First-principles data

compound	case	method	remark	result
bare (100) face of W	one impact of a neutral 8 eV He atom, normal impact, in-plane distance from the aim point 0.53 Å for outermost-layer W and 1.73 Å for W at depth 1.5 Å, sample at 0 K, depths referenced to the topmost host atom, negative outward	r2SCAN molecular dynamics	one trajectory, not a mean	distance from the projectile to its nearest atom (at 20.3 fs) 2.14 Å; distance from the projectile to its nearest atom (at 23.9 fs) 2.78 Å; distance from the projectile to its nearest atom (at 27.4 fs) 3.14 Å; distance from the projectile to its nearest atom (at 30.8 fs) 3.45 Å; distance from the projectile to its nearest atom (at 34.2 fs) 3.68 Å
clean (-111) surface of monoclinic HfO2	one impact of a neutral 25 eV H atom, incident along the normal, aimed at a point 0.1 Å from the highest Hf atom, on a line that passes 1.69 Å from O at the top and 0.10 Å from Hf 0.9 Å below the top, slab at 0 K, depths below the host's highest atom, negative above it	r2SCAN molecular dynamics	one trajectory, not a mean	distance from the projectile to its nearest atom (at 0.1 fs) 3.28 Å; distance from the projectile to its nearest atom (at 1 fs) 2.76 Å; distance from the projectile to its nearest atom (at 1.9 fs) 2.29 Å; distance from the projectile to its nearest atom (at 2.9 fs) 1.82 Å; distance from the projectile to its nearest atom (at 3.8 fs) 1.20 Å; distance from the projectile to its nearest atom (at 4.7 fs) 0.84 Å
bare (111) face of Pt	one impact of a neutral 4 eV Xe atom, incidence angle 45° from the surface normal, impact parameters 1.30 and 0.93 Å to two top-layer Pt atoms, slab at 0 K, depth measured from the topmost host atom, positive inward	r2SCAN molecular dynamics	one trajectory, not a mean	distance from the projectile to its nearest atom (at 160.2 fs) 2.34 Å; distance from the projectile to its nearest atom (at 172.2 fs) 2.39 Å; distance from the projectile to its nearest atom (at 250.2 fs) 3.15 Å; distance from the projectile to its nearest atom (at 286.2 fs) 3.34 Å; distance from the projectile to its nearest atom (at 322.2 fs) 3.63 Å; distance from the projectile to its nearest atom (at 394.2 fs) 4.42 Å
(0001) plane of graphite	one impact of a neutral 14 eV Ar atom, incidence angle 60° from the surface normal, impact parameters 1.80 and 0.95 Å to two top-layer C atoms, slab at 0 K, depth measured from the topmost host atom, positive inward	r2SCAN molecular dynamics	one trajectory, not a mean	distance from the projectile to its nearest atom (at 1.3 fs) 3.48 Å; distance from the projectile to its nearest atom (at 9.2 fs) 3.19 Å; distance from the projectile to its nearest atom (at 17.1 fs) 2.86 Å; distance from the projectile to its nearest atom (at 25.1 fs) 2.50 Å; distance from the projectile to its nearest atom (at 33.4 fs) 2.35 Å; distance from the projectile to its nearest atom (at 42 fs) 2.34 Å
F-Si(100)(2×1) with one Si-F bond on each dimer atom	one impact of a neutral 5 eV Cl atom, incident along the normal, on a line that passes 1.31 Å from Si 2.5 Å below the top and 0.63 Å from Si 3.9 Å below the top, slab at 0 K, depths below the host's highest atom, negative above it	r2SCAN molecular dynamics	one trajectory, not a mean	distance from the projectile to its nearest atom (at 73.8 fs) 2.68 Å; distance from the projectile to its nearest atom (at 86.4 fs) 2.36 Å; distance from the projectile to its nearest atom (at 97.7 fs) 2.11 Å; distance from the projectile to its nearest atom (at 106.5 fs) 2.12 Å; distance from the projectile to its nearest atom (at 175.5 fs) 2.47 Å; distance from the projectile to its nearest atom (at 229.5 fs) 2.43 Å